Computed values

| Crystal | Space group | Case | Method | Remark | Surface energy σ [J/m^2] |
|---|---|---|---|---|---|
| (101̄0)-oriented Ni₃Ti₂Zn surface | #164 | - | r2SCAN | - | 2.12 |
| (010)-oriented Ag₂HfK₂Te₄ surface | #21 | - | r2SCAN+rVV10 | - | 0.29 |
| (221)-oriented FeGa₂Mn surface | #123 | - | r2SCAN | - | 1.49 |
| (112)-oriented Li₂MnS₄Si surface | #82 | - | r2SCAN | - | 0.66 |
| CrP2O7 | P21 | (12-1) surface | r2SCAN | may be polar | 0.83 |
| (112)-oriented Al₂Au₇Li surface | #139 | - | r2SCAN | - | 0.92 |
| (131)-oriented CoHfSi₃ surface | #65 | no spin | r2SCAN | - | 1.70 |
| (213̄0)-oriented Cu₃Sb₄V₂ surface | #194 | - | r2SCAN | - | 0.90 |